| Formula | Space group | Method | Hill shear modulus [GPa] | Polycrystalline Young's modulus (Hill) [GPa] | Hill-averaged Poisson ratio | Longitudinal acoustic velocity (polycrystalline average) [km s⁻¹] | Shear sound speed (polycrystalline) [km s⁻¹] | Debye temperature from elastic constants [K] |
|---|---|---|---|---|---|---|---|---|
| orthorhombic ZrLu<sub>2</sub>O<sub>5</sub> | Cmcm, orthorhombic | SevenNet-l3i5 (machine-learned potential) | 54.05 | 144.7 | 0.339 | 5.572 | 2.752 | 371.6 |